First-principles data

ScSi (scandium monosilicide) (space group Cmcm), 0.2 at.% Si-rich by RPBE + dilute-defect thermodynamics (remark: the same calculation in r2SCAN missed its lab check on diffusion in compounds; a lower path may exist) => effective activation energy at 300 °C of diffusion by the Si vacancy, formation plus migration (along b) 7.01 eV, effective activation energy at 300 °C of diffusion by the Si antisite-vacancy pair, formation plus migration (along b) 2.28 eV, effective activation energy at 300 °C of diffusion by the divacancy, formation plus migration (along b) 5.06 eV, effective activation energy at 300 °C of diffusion by the Si interstitial, formation plus migration (along b) 3.43 eV